DFT results

Compound & Space group & Theory & Remark & Energy relative to the composition-weighted average of SiO2 and GeO2 in their P63/mmc forms [meV/atom] \\
\hline
SiGeO4 & No. 186 & DFT-PBE & doubtful: the cell and its end members may not have kept one structure & 5.622 \\
SiGe3O8 & No. 156 & DFT-PBE & doubtful: it includes the strain energy of another functional's geometry & 11.20 \\